According to r²SCAN, CaZrTi2O7 (space group C2/c) has a V/N of 11.6 Å^3/atom.
At the r²SCAN+rVV10 level, K2Ag2SnTe4 (space group Fmm2) shows a ΔE<sub>hull</sub> of 1 meV per atom, a cohesive energy of 3.00 eV atom⁻¹, a density ρ of 5.39 g/cm³ and a spin-orbit-corrected formation energy per atom of -0.589 eV atom⁻¹. In experiments on K2Ag2SnTe4 (tetragonal), the density is 5.417 g/cm³ (single crystal, calculated from X-ray cell).
According to r²SCAN shifted to the HSE06 gap, CsAcGeO4 (space group P21/m) has a long-wavelength refractive index of 1.73, an optical dielectric constant of 2.99, an index of refraction n for 589 nm light of 1.75, a birefringence Δn at long wavelengths of 0.041, a Δn at 589 nm of 0.043 and a V<sub>d</sub> of 48.
According to r²SCAN+rVV10, rhombohedral Y<sub>2</sub>BiAs (space group #166) has a mean interband ε″ (800–2500 nm) of 9.7.
According to r²SCAN, rhombohedral Ag<sub>3</sub>AuS<sub>2</sub> (space group #155) has a B<sub>0</sub> of 47 GPa.
According to r²SCAN, Ta6W5Fe (space group Immm) has a net magnetic moment μ of 0.00 μB per atom.
At the r²SCAN+rVV10 level, CsTl2SbO4 (space group Pmn21) shows a shortest Sb–O bond length of 1.86 Å, a shortest Tl–O bond length of 2.46 Å and a shortest Cs–O bond length of 2.96 Å.
At the r²SCAN+rVV10 shifted to the HSE06 gap level, monoclinic Tl<sub>2</sub>PbThSe<sub>4</sub> (space group #10) shows a n at 589 nm along the indicatrix axis 34° from the crystallographic c axis of 3.40, a n(589 nm) at 51° from the a axis of 3.54 and a n<sub>b</sub>(589 nm) of 3.69.
According to r²SCAN, monoclinic Sc<sub>2</sub>FeGeSi (space group #12) has a Sc 3d PDOS per atom integrated over occupied states of 1.9, a Sc 3d-band center vs. E<sub>F</sub> (occupied states) of -1.93 eV, a Fe 3d PDOS per atom integrated over occupied states of 6.9, a Fe 3d-band center vs. E<sub>F</sub> (occupied states) of -2.37 eV, a Ge 4s PDOS per atom integrated over occupied states of 1.4 and a Ge 4s-band center vs. E<sub>F</sub> (occupied states) of -9.32 eV.
According to r²SCAN, B1 Co4 Tm1 (space group P6/mmm, No. 191) has a Tm 5d PDOS per atom integrated over occupied states of 2.3, a Tm 5d-band center vs. E<sub>F</sub> (occupied states) of -2.93 eV, a Co 3d PDOS per atom integrated over occupied states of 7.8, a Co 3d-band center vs. E<sub>F</sub> (occupied states) of -2.51 eV, a B 2p PDOS per atom integrated over occupied states of 2.7 and a B 2p-band center vs. E<sub>F</sub> (occupied states) of -4.30 eV.
At the r²SCAN level, orthorhombic LaAgGaAl<sub>2</sub> (space group #44) shows an EFG tensor eigenvalue V<sub>zz</sub> for La of 4.68 ×10²¹ V/m², an EFG asymmetry (La) of 0.00, an absolute value of the nuclear quadrupole coupling constant of lanthanum of 23.3 MHz, a highest pure quadrupole resonance frequency of lanthanum of 5.00 MHz, an EFG tensor eigenvalue V<sub>zz</sub> for Ag of -5.66 ×10²¹ V/m² and an EFG asymmetry (Ag) of 0.34.
At the r²SCAN level, tetragonal In<sub>8</sub>Sb (space group #139) shows a Re(ε) at 633 nm of -37 and an imaginary part of the dielectric constant at a wavelength of 633 nm of 22.